DFT results

* TiAgGa (P63/mmc): r2SCAN density of states within about 0.2 eV of the Fermi level 0.870 states/eV per atom
* Pd3ZnO6 (Cmmm), -1.5% uniaxial strain along [010]: HSE06 computed smallest direct gap 1.212 eV, median energy of the optical transitions 4.715 eV, energy relative to the unstrained cell 2.254 meV/atom, uniaxial stress, positive in tension -4.269 GPa
* CaFeF5 (Immm): r2SCAN computed band gap 2.50 eV
* YAgO2 (P63/mmc): PET-MAD-S 1.6 (machine-learned potential) volume 16.5 Å³ per atom
* Li2HgSiS2Se2 (Fmm2): LDA volume 21.2 Å³ per atom
* Be2CuAlTe4 (I-42m): SevenNet-l3i5 (machine-learned potential) formation energy -0.35 eV per atom
* EuAu (Cmcm), +0.8% biaxial strain in the (001) plane: PBEsol lattice constant a 4.053 Å, lattice constant b 11.19 Å, lattice constant c 4.556 Å, density 11.22 g/cm³, mean distance to the nearest neighbour 3.015 Å, shortest distance from Au to its first shell of neighbours 2.913 Å
* TiAu4 (Pnma), -0.75% biaxial strain in the (001) plane: HSE06 density of states within about 0.4 eV of the Fermi level 0.310 states/eV per atom, energy relative to the unstrained cell 1.570 meV/atom, mean in-plane stress, positive in tension -1.998 GPa
* SrCu3O4 (Cmmm): HSE06 (remark: doubtful) magnetic moment 0.12 μB per atom
* WC2 (R-3m): r2SCAN elastic Debye temperature 509.1 K
* HgZnSeTe (Pmn2_1): r2SCAN lattice constant a 4.299 Å, lattice constant b 8.750 Å, lattice constant c 6.075 Å, density 6.868 g/cm³, mean distance to the nearest neighbour 2.570 Å
* FeCo3 (I4/mmm): r2SCAN formation energy -0.03 eV per atom
* MgSc2TiO (P4/mmm): mBEEF density of states within about 0.2 eV of the Fermi level 0.733 states/eV per atom
* Ga6AlPSb6 (Imm2), -3% biaxial strain in the (001) plane: PET-OMat-S (machine-learned potential) energy relative to the unstrained cell 13.74 meV/atom, mean in-plane stress, positive in tension -2.667 GPa
* HfReS2Se2 (P-3m1): r²SCAN+rVV10 magnetic moment 0.28 μB per atom
* Hf2Ir2Co2InGa (I-4): PET-OMat-S (machine-learned potential) bulk modulus 165 GPa
* In3Ga3P5As (P3m1), +2% uniaxial strain along [1-100]: r2SCAN lattice constant a 4.094 Å, lattice constant c 19.79 Å, density 4.590 g/cm³, mean distance to the nearest neighbour 2.428 Å, shortest distance from P to its first shell of neighbours 2.354 Å, longest distance from P to its first shell of neighbours 2.557 Å
* Y3Mg4Al2 (C2/m): PBEsol formation energy -0.21 eV per atom
* Sc3N (R-3c): TPSS density of states within about 0.2 eV of the Fermi level 1.337 states/eV per atom
* Ba2IrS6 (Fm-3m): MS-PBEl density of states within about 0.2 eV of the Fermi level 1.192 states/eV per atom
* Sc2NbMo3 (R-3m): r2SCAN bulk modulus 154 GPa
* Ir5GaAl4 (P4/mmm): HSE06 (remark: without LO-TO splitting) highest zone-center phonon 451 cm⁻¹
* TiSiO4 (Cmmm): PBEsol (remark: without LO-TO splitting) highest zone-center phonon 849 cm⁻¹
* Ba3NiO4 (R-3c), +2% uniaxial strain along [0001], other dimensions held: PBEsol+DMFT largest lasting moment of a d shell in the paramagnet 1.889 μB, largest instantaneous moment of a d shell 1.932 μB
* SrAg2BiF8 (P-1): r2SCAN formation energy -2.44 eV per atom
* TiRuNi3In3 (Amm2): MACE-MPA-0 (machine-learned potential) lowest optical phonon at the zone centre (negative if imaginary) 54.49 cm⁻¹
* La4Au3Ga (Pmm2): mBEEF formation energy -0.87 eV per atom
* NiAuIn4 (P4/mmm): r2SCAN formation energy -0.25 eV per atom
* C4H6Se4 (P2_1/c): rVV10 formation energy 0.11 eV per atom
* IrAg6 (I4/mmm): PET-OMat-S (machine-learned potential) (remark: without LO-TO splitting) highest zone-center phonon 165 cm⁻¹
* NbMnIn (P6_3/mmc): HSE06 (remark: doubtful) spin polarisation near the Fermi level 7.02 %
* VFeGaC (P-3m1): r2SCAN bulk modulus 189 GPa